First-principles data

r²SCAN predicts that CsNb3O8 (Cmcm) has a modulus of elasticity in shear of 16 GPa and a Young's modulus (Y) of 45 GPa. r²SCAN gives the (10-11) surface of SrY2Rh9 (R-3m) an E_vac − E_F of 3.0 eV. r²SCAN predicts that CsVTeO6 (Ima2) has a volume per atom of 14 A^3/atom. PBEsol, at the ground state's structure gives Cs3Y2I9 (P-3m1) an estimated energy separation from the Ce³⁺ 5d state to the conduction band minimum of 0.58 eV. r²SCAN gives Hf8C3N5 (Im-3m) (no spin) a ρ_calc of 13.33 g/cm3, an E_coh of 7.76 eV/atom and a DOS at the Fermi level of 0.204 per eV per atom. r²SCAN gives a (100) slab of La3Ga5NbO14 (C2) (remark: with the H2O split) a cation-site H2O adsorption energy of -1.50 eV and a relative energy of adsorption ΔE_ad(CO) − ΔE_ad(H2O) at a surface metal or metalloid ion of 1.15 eV. r²SCAN+rVV10 predicts that a (102) slab of AgCuGaAlS4 (I-4) has a surface energy of 0.7 J/m^2. r²SCAN gives ordered Ge0.5Si0.5 (R-3m) a bulk modulus K of 84 GPa. r²SCAN+rVV10 predicts that Ta3AsSe (I4mm) has a volume per atom of 18 A^3/atom. r²SCAN+U predicts that the (111) surface of Co3O4 (Fd-3m) (remark: may be polar) has a surface energy of 2.4 J/m^2. HSEsol gives Cs16Ag7Bi8InBr48 (I4/m) a volume per atom of 35 A^3/atom. In experiments on RbBr (Fm-3m), the band gap is 7.7 eV (single crystal). r²SCAN+rVV10 gives B1 rubidium bromide a calculated energy gap of 4.9 eV.